Within r²SCAN, CrAu5 in Cmmm (-2.25% biaxial strain in the (001) plane) is found to have a magnetization M of 0.00 μB/atom.

Within PBEsol, Ti5WSb2 in P-4m2 is found to have an elastic stiffness c44 of 5.70 GPa and a Poisson's ratio (Hill) of 0.423.

tetragonal BaO2 in I4/mmm (-4.5% biaxial strain in the (110) plane) was studied in HSE06, where its calculated minimum vertical band gap equals 3.723 eV, its energy difference ΔE with respect to the unstrained lattice equals 39.25 meV/atom and its mean biaxial stress (tension positive) equals -9.292 GPa.

CuSn4 in Ccce (+1% uniaxial strain along [010]) was studied in PBEsol, where its lattice constant a equals 6.280 Å, its lattice constant b equals 11.94 Å, its lattice constant c equals 6.268 Å, its ρ equals 7.612 g/cc, its average nearest-neighbour interatomic distance equals 2.759 Å and its minimum first-shell distance around Cu equals 2.759 Å.

Within PBEsol, FeScF6 in R-3 (remark: doubtful) is found to have an average electron effective mass of 3.72 mₑ.

Sr2FeH6 in Fm-3m was studied in PET-OMAD-S (machine-learned potential), where its longitudinal sound speed in the polycrystalline material equals 4.775 km s⁻¹, its transverse elastic wave velocity in the polycrystal equals 2.798 km s⁻¹ and its Debye characteristic temperature from elastic data equals 415.7 K.

Cs2N3I in P4/mbm was studied in r²SCAN, where its wavenumber of the lowest-lying optical phonon at the Brillouin zone centre (negative if imaginary) equals 42.11 cm-1.

Within r²SCAN, MgCuPtAl in F-43m is found to have a room-temperature resistivity of 6.5 micro-ohm cm.

Ta2Mn3Si in R-3m was studied in r²SCAN (remark: without LO-TO splitting), where its ω_max(Γ) equals 493 cm-1.

Co4N in Pm-3m (+3% biaxial strain in the (111) plane) was studied in r²SCAN, where its magnetization M equals 1.36 μB/atom.

Within MACE-MPA-0 (machine-learned potential), SrPdAuSi2 in I-4m2 is found to have a mean atomic volume of 19.5 A^3/atom.

Within PET-OMat-S (machine-learned potential), Al2AsSb in C222 is found to have a Debye characteristic temperature from elastic data of 325.3 K.